{"formula": "the gas-phase reaction Sn(OMe)4 + H2O → Sn(OH)(OMe)3 + MeOH", "xc": "r²SCAN-D4//PBE0-D3(BJ)", "remark": "not checked against measurements", "ΔH_298K for the reaction [kJ mol⁻¹]": -2.0}
{"formula": "gaseous SiI", "case": "name: iodosilylidyne radical", "xc": "ωB97M-V without VV10//ωB97X-D3(BJ)", "molecular dipole moment [D]": 0.77}